Simulation summary

1. 4H-carborundum, missing Si atom (v_Si), 4H polytype, charge -1, spin 3/2, on the hexagonal site of Si, about C3v symmetry, nucleus: Si with 4 C at 1.89 Å, 4.66 Å from the atom with the most spin, mean of 3 alike: hybrid DFT (HSE06) net unpaired spin inside the atomic Voronoi polyhedron 0.004 electrons, p contribution to the site's PAW-sphere spin magnetisation 0.002 electrons, d-orbital spin population in the atom's PAW sphere 0.001 electrons
2. β-trisilicon tetranitride, interstitial Pt atom (Pt_i), charge +1, spin 1/2, about Ci symmetry, nucleus: Si with 4 N at 1.73 to 1.78 Å, 3.45 Å from the atom with the most spin, mean of 4 alike: r2SCAN on HSE06 geometries net unpaired spin inside the atomic Voronoi polyhedron 0.003 electrons
3. ordered Hf0.5Zr0.5O2 (#7), La dopant on a Zr site (La_Zr), polar orthorhombic phase, Hf and Zr in alternate (001) planes, charge 0, spin 1/2, about C1 symmetry, nucleus: Hf with 7 O at 2.02 to 2.27 Å, 4.02 Å from the atom with the most spin: r2SCAN on HSE06 geometries (remark: a lower, rearranged state exists) net unpaired spin inside the atomic Voronoi polyhedron 0.007 electrons
4. diamond cubic elemental silicon (#227), interstitial Y atom (Y_i), charge 0, spin 3/2, about Td symmetry, nucleus: Y with 10 Si at 2.56 to 2.84 Å, part of the defect and with the most spin: hybrid DFT (HSE06) (remark: the ground state is unsure; probably depends on the cell's size) net unpaired spin inside the atomic Voronoi polyhedron 0.434 electrons, N_s↑ − N_s↓ in the atom's PAW sphere 0.007 electrons, p contribution to the site's PAW-sphere spin magnetisation 0.029 electrons, d-orbital spin population in the atom's PAW sphere 0.398 electrons, f-electron spin density integrated over the atomic PAW sphere 0.001 electrons
5. monoclinic hafnium(IV) oxide, interstitial Ti atom (Ti_i), charge -1, spin 1/2, about C1 symmetry, nucleus: Hf with 7 O at 2.10 to 2.28 Å and 1 Ti at 2.58 Å, 2.58 Å from the atom with the most spin: DD-PBE0 on HSE06 geometries net unpaired spin inside the atomic Voronoi polyhedron 0.226 electrons
6. sinoite (disilicon dinitride oxide), Ti dopant on a Si site (Ti_Si), charge -2, spin 1, about C1 symmetry, nucleus: Si with 3 N at 1.64 to 1.76 Å and 1 O at 1.65 Å, 2.98 Å from the atom with the most spin, mean of 2 alike: hybrid DFT (HSE06) (remark: this charge is never the stable one; the ground state is unsure) net unpaired spin inside the atomic Voronoi polyhedron 0.020 electrons, N_s↑ − N_s↓ in the atom's PAW sphere 0.003 electrons, p contribution to the site's PAW-sphere spin magnetisation 0.004 electrons, d-orbital spin population in the atom's PAW sphere 0.004 electrons
7. zinc blende Si0.5Ge0.5, vacancy–F complex (v_Ge–F_i), an ordered alloy, charge -1, spin 1, about Cs symmetry, nucleus: Si with 4 Ge at 2.40 to 2.42 Å, 2.42 Å from the atom with the most spin, mean of 2 alike, the higher in isotropic coupling's size of 2 such: hybrid DFT (HSE06) net unpaired spin inside the atomic Voronoi polyhedron 0.053 electrons, N_s↑ − N_s↓ in the atom's PAW sphere 0.003 electrons, p contribution to the site's PAW-sphere spin magnetisation 0.014 electrons, d-orbital spin population in the atom's PAW sphere 0.002 electrons
8. α-quartz silicon(IV) oxide, Cr dopant on a Si site (Cr_Si), charge -1, spin 3/2, about C2 symmetry, nucleus: Cr with 4 O at 1.83 to 1.85 Å, part of the defect and with the most spin: hybrid DFT (HSE06) net unpaired spin inside the atomic Voronoi polyhedron 2.753 electrons, N_s↑ − N_s↓ in the atom's PAW sphere 0.025 electrons, p contribution to the site's PAW-sphere spin magnetisation 0.027 electrons, d-orbital spin population in the atom's PAW sphere 2.710 electrons
9. zinc blende gallium monophosphide, missing P atom (v_P), charge +2, spin 1/2, about C3v symmetry, nucleus: Ga with 4 P at 2.35 to 2.40 Å, 3.66 Å from the atom with the most spin, mean of 6 alike: r2SCAN on HSE06 geometries (remark: this charge is never the stable one) net unpaired spin inside the atomic Voronoi polyhedron 0.006 electrons
10. hexagonal lanthanum sesquioxide (#164), missing La atom (v_La), charge -2, spin 1/2, about Cs symmetry, nucleus: La with 7 O at 2.30 to 2.96 Å, 2.86 Å from the atom with the most spin, mean of 2 alike: DD-PBE0 on HSE06 geometries (remark: this charge is never the stable one; the state is in doubt) net unpaired spin inside the atomic Voronoi polyhedron -0.008 electrons
11. monoclinic ZrO2 (P21/c), interstitial Zr, charge +1, spin 1/2, about C1 symmetry, nucleus: Zr with 7 O at 2.13 to 2.29 Å and 1 Zr at 2.76 Å, 2.76 Å from the atom with the most spin: PBEsol on HSE06 geometries net unpaired spin inside the atomic Voronoi polyhedron 0.223 electrons
12. w-aluminium nitride, Si dopant on a N site (Si_N), charge +1, spin 1, about Cs symmetry, nucleus: Al with 4 N at 1.86 to 1.93 Å, 4.7 Å from the atom with the most spin, mean of 2 alike: r2SCAN on HSE06 geometries net unpaired spin inside the atomic Voronoi polyhedron 0.009 electrons